The reaction Mo(CO)6 → Mo(CO)5* + CO on HfO2(-111) (monoclinic, hydroxylated, terminal OH 2.3/nm², bridging OH 2.3/nm²) (1.31 nm² cell) was studied in ωB97M-V//r2SCAN+rVV10 (remark: r2SCAN+rVV10 missed its lab check on barriers), where its reaction barrier from the adsorbed state equals 1.30 eV and its transition-state energy relative to the separated reactants equals 0.34 eV.
Within optB88-vdW//r2SCAN+rVV10, the reaction C2H5S* + H2 → EtSH + H* at a full inhibitor layer of ethanethiol (bound by EtSH → C2H5S* + ½ H2; 5.0 per nm²) on bare (100) face of TiN (1.78 nm² cell) (remark: r2SCAN+rVV10 missed its lab check on layers' densities and losses; from a constrained structure, not a true saddle) is found to have a reaction barrier from the adsorbed state of 0.88 eV and a transition-state energy relative to the separated reactants of 0.84 eV.